formula & system & functional & remark & mixing enthalpy ΔH$_{mix}$ with respect to BN and BP in the same 2D structure [meV atom⁻¹] \\
\hline
B4 N3 P1 & sheet & GFN1-xTB (tight binding) & doubtful: the cell and its end members may not have kept one structure & 342.1 \\